PBE gives a (11-20) slab of rhombohedral ordered Ga0.5Al0.5Sb (#160) (4.4-Å-thick slab) a conduction band minimum below the vacuum level of 3.81 eV.

r2SCAN+D3(BJ)-ATM predicts that a sheet of InGaTe2 (P63mc) (3 layers) (remark: doubtful) has a conduction band minimum below the vacuum level of 3.96 eV.

PBE predicts that a (1 1 0) slab of orthorhombic Cs2LiCl3 (#63) (8.4-Å-thick slab) has a conduction band minimum below the vacuum level of 0.99 eV.

Experimentally, Si3N4 (amorphous) has an electron affinity of 2.1 eV. PBE gives a (0001) slab of beta-silicon nitride (7.3-Å-thick slab) a conduction band minimum below the vacuum level of 3.85 eV.

WC gives a (1 0 0) slab of tetragonal In2AlSb3 (#119) (9.1-Å-thick slab) a conduction band minimum below the vacuum level of 3.80 eV.

PBE predicts that a (0 1 0) slab of monoclinic LiSbSe2 (#8) (11.2-Å-thick slab) has a conduction band minimum below the vacuum level of 4.62 eV.

HSE06@PBE predicts that the (11-20) surface of Li4NCl (R-3m) (3.6 Å film) has a conduction band minimum below the vacuum level of 1.75 eV.

HSE06@PBE predicts that an atomically thin sheet of monoclinic WSSe (#8) (2 ML) (remark: doubtful) has a conduction band minimum below the vacuum level of 3.49 eV.